First-principles data

| compound | case | method | remark | result |
|---|---|---|---|---|
| amorphous oxide of Ga and Zn in the atomic ratio 1:2 | Zn atom (bonded to 4 O; 3.78 Å from the defect) at an O vacancy (charge +2; the missing O was bonded to 2 Ga and 1 Zn; nearest metals Zn at 2.8 Å, Ga at 2.9 Å, Ga at 3.0 Å, Zn at 3.0 Å and Ga at 3.3 Å) | LAK on r²SCAN geometries | such values missed their lab check; a learned potential made the glass; includes a lasting rearrangement of the glass | zinc-67 quadrupolar coupling C_Q 27.1 MHz |
| pre-reaction complex of the gas-phase ligand exchange AlH(C2H5)2 + BH3 → AlH2(C2H5) + BH2CH2CH3 | singlet state | ωB97X-D3(BJ) | - | r_Al–C (bond cleaved in the reaction) 1.95 Å; MBO of the Al–C bond that breaks in the reaction 1.08; r_B–H (bond cleaved in the reaction) 1.28 Å; MBO of the B–H bond that breaks in the reaction 0.54; Al-H internuclear distance for the bond formed in going from reactants to products 1.77 Å; aluminum-hydrogen bond order from Mayer analysis for the bond that the reaction forms 0.41 |